DFT-PBEsol predicts that Ca₂F₂Se (I4/mmm, no. 139) has an elastic Debye temperature of 353.0 K.